Calculated properties

MACE-MPA-0 (machine-learned potential) gives tetragonal Hf2P3Si (P-4m2) a cell volume per atom of 17 Å³ per atom.

hybrid DFT (HSE06) gives orthorhombic IrRu5V2 (Amm2) a cell volume per atom of 13 Å³ per atom.